Calculated properties

| Crystal | Space group | Case | Method | Remark | Result |
|---|---|---|---|---|---|
| adsorbed CH3CH2C on Ni–Si-terminated NiSi(010) (lattice constants ordered b < a < c) | - | - | r2SCAN+rVV10//rev-vdW-DF2 | the same calculation in rev-vdW-DF2 missed its lab check | formation energy (against CH4(g) and H2(g)) 2.12 eV |
| β-Si3N4(0001) surface with 6.0 NH2/nm² and 6.0 NH/nm² | - | reaction N-H* + SiMe3(NHSiMe3) → N-SiMe2(NHSiMe3)* + CH4 (first ligand exchange), cell area 1.50 nm² | RPBE//r2SCAN+rVV10 | r2SCAN+rVV10 missed its lab check on barriers | activation barrier (from the adsorbed state) 2.90 eV; transition-state energy (relative to the separated reactants) 3.26 eV; reverse barrier (from the adsorbed products) 3.35 eV; overall barrier (largest rise from any state to a later one, desorption included) 3.26 eV |
| alpha-Ge | - | C(Ge)–H(i) center, total magnetic moment 1 μB for q = 0 and 0 μB for q = -1, metastable configuration at q = 0 | DD-r2SCAN | it has rearranged away from the named sites; from an extrapolated curve; such values missed their lab check | relaxation energy (charge 0, from the geometry of charge -1) 0.22 eV; Huang Rhys factor (charge 0, from the geometry of charge -1) 18 |
| conversion of adsorbed cyclo[CCCH2CCCHCHCH] to adsorbed CH2CCCHCHCHCC on IrAl(110) terminated by both Al and Ir | - | - | optB88-vdW//rev-vdW-DF2 | the same calculation in rev-vdW-DF2 missed its lab check; the barrier may be too low, as DFT didn't follow the whole path | activation barrier from the adsorbed reactant 1.02 eV |
| amorphous InGaZnO4 generated with a cooling rate of 3 K/ps | - | Zn atom (neighbours O at 1.95, 2.03, 2.04, 2.09 and 2.30 Å; nearest metal Zn at 2.76 Å; 5.06 Å from the defect) at an O vacancy holding one H (charge 0; as H on metal; the missing O was bonded to 1 In, 1 Ga and 1 Zn; nearest metals Ga at 2.0 Å, In at 2.0 Å, Zn at 2.1 Å, Zn at 2.8 Å and Ga at 3.0 Å) | DFT (r2SCAN) | not checked against measurements; a learned potential made the glass; it may ionize in a larger cell; the isotropic part lacks core polarization; this form is never the stable one in HSE06 | isotropic ⁶⁷Zn hyperfine coupling 30.6 MHz; principal ⁶⁷Zn hyperfine value (smallest in size) 29.5 MHz; principal ⁶⁷Zn hyperfine value (middle in size) 30.0 MHz; principal ⁶⁷Zn hyperfine value (largest in size) 32.2 MHz |
| amorphous HfO2 with 6.7 OH per 100 Å² of surface | - | reaction O-H* + Hf(NMe2)4 → O-Hf(NMe2)3* + HNMe2 (Hf(NMe2)4 = tetrakis(dimethylamido)hafnium) at a full inhibitor layer of butylamine (bound by BuNH2 + OH* → C4H10N* + H2O; 4.2 per nm²), 1.19 nm² slab cell, gas phase at 10 Pa | transition-state theory on ωB97M-V//r2SCAN+rVV10 | not checked against measurements; a surface atom is drawn up, over an unknown barrier; an unconfirmed saddle; one patch of a glass that a learned potential made; with estimated vibrations | Arrhenius activation energy of the reaction from the adsorbed state (250 °C) 2.40 eV; log10 of the rate constant of the reaction from the adsorbed state in s⁻¹ (250 °C) -13.2; log10 of the reverse rate constant in s⁻¹ (250 °C) 9.1; log10 of the reaction probability per collision (250 °C) -25.2 |
| gas-phase dissociative ionization e⁻ + Ir(acac)2 → Ir(acac) + acac⁺ (rearranged) + 2 e⁻ | - | acac: acetylacetonato | PBE0-D3(BJ)//ωB97X-D3(BJ) | not checked against measurements | thermochemical threshold energy at 0 K 13.40 eV |
| bixbyite In2O3 | #206 | Zn(In), 24d Wyckoff site with 6 oxygen neighbors, average site–O distance 2.19 Å | r2SCAN with HSE06 band edges | a further charge may be stable; this method missed its lab check | highest stable charge 2 e; lowest stable charge -1 e |
| gas-phase reaction Se(NEtMe)2 → SeH(NEtMe) + MeN=CHMe | - | - | ωB97M(2)//PBE0-D3(BJ) | not checked against measurements | activation enthalpy at 298 K (one step) 192.5 kJ/mol |
| gaseous NbH2⁻ | - | quintet, anion of: niobium dihydride | ωB97X-D3(BJ) | - | harmonic wavenumber (mode 1 of 3 in ascending order) 445 cm-1; harmonic wavenumber (mode 2 of 3 in ascending order) 1377 cm-1; harmonic wavenumber (mode 3 of 3 in ascending order) 1460 cm-1 |
| diamond cubic Si | - | Ga(Si)–Sn(Si) center, charge 0, spin 1/2, about C3v symmetry, nucleus: Ga with 3 Si at 2.36 to 2.37 Å and 1 Sn at 2.66 Å, part of the defect, 2.66 Å from the atom with the most spin | hybrid DFT (HSE06) | probably depends on the cell's size; the isotropic part lacks core polarization | principal ⁶⁹Ga hyperfine value (smallest in size) -52.8 MHz; principal ⁶⁹Ga hyperfine value (middle in size) -52.8 MHz; principal ⁶⁹Ga hyperfine value (largest in size) 71.1 MHz |
| perovskite-type SrTiO3 | - | (001) film clamped to the lattice of BaSnO3, space group Ima2 | DFT (PBEsol) | not checked against measurements | strain energy relative to the stress-free cell 211.2 meV per formula unit; mean in-plane stress (positive if tensile) 8.0 GPa; imposed biaxial strain (positive if tensile) 5.89 % |